First-principles data

Ta3Nb5 (P4/mmm), (100) surface, ending in TaNb3 over Ta2Nb2
functional: r²SCAN
vacuum work function: 3.59 eV

rock-salt ScN (Fm-3m), (110) surface, ending in ScN over ScN, from the bulk band edges
functional: r²SCAN
E_vac − E_VBM: 3.52 eV

Sn(O₀.₈₆₉S₀.₁₃₁)₂ (No. 136), configurationally random alloy
functional: r²SCAN
volume per atom: 13.3 Å3/atom

triclinic CaGe₂O₅, Ca_{Ge} defect, 1a position with (x, y, z) = (0, 0, 0)
functional: HSE06
(+1/-1) charge transition level above the VBM: 0.56 eV
(+1/-1) charge transition level below the CBM: 4.06 eV
(-1/-2) charge transition level above the VBM: 1.66 eV
(-1/-2) charge transition level below the CBM: 2.96 eV

CsTmS₂ (No. 166), N_{S} defect
functional: r²SCAN+rVV10 with HSE06 band edges
unpaired-spin count for q = +2: 1
unpaired-spin count for q = +1: 0.00
unpaired-spin count for q = 0: 1
unpaired-spin count for q = -1: 0.00

ZnO (No. 186), Pm_{Zn} defect, 2b site (1/3, 2/3, 0.17)
functional: r²SCAN with HSE06 band edges
remark: 4f levels left out
(+1/0) charge transition level above the VBM: 2.41 eV
donor ionization energy (+1/0): 0.03 eV

ZrO₂ (No. 29), Er_{Zr} defect, in the growth limit that most favours this defect
functional: r²SCAN with HSE06 band edges
formation energy ΔE_f with the Fermi level at the center of the bandgap: -0.18 eV

Pr₂MoB₂O₉ (No. 2), Nb_{Mo} defect
functional: r²SCAN with HSE06 band edges
remark: 4f levels left out
(+2/+1) charge transition level above the VBM: 0.95 eV
(+2/+1) charge transition level below the CBM: 3.79 eV
(+1/-1) charge transition level above the VBM: 1.28 eV
(+1/-1) charge transition level below the CBM: 3.46 eV